{"formula": "Hf6HgPb2", "sg": "P-62m", "xc": "HISS", "mean density of states in a window of roughly ±0.4 eV centred on E_F [states/eV per atom]": 0.485}
{"formula": "Fe3Al5(110)", "sg": "P4/mmm", "case": "film 10.4 angstroms in thickness", "xc": "PBEsol", "vacuum work function [eV]": 4.61}
{"formula": "Cd2AlIn3O8", "sg": "R-3m", "xc": "PBEsol", "remark": "doubtful", "total (electronic + ionic) dielectric constant": 11.3}
{"formula": "LaMnRuP2", "sg": "I-4m2", "case": "neutral P interstitial, 25-atom cell", "xc": "TM", "mean density of states in a window of roughly ±0.4 eV centred on E_F [states/eV per atom]": 0.620}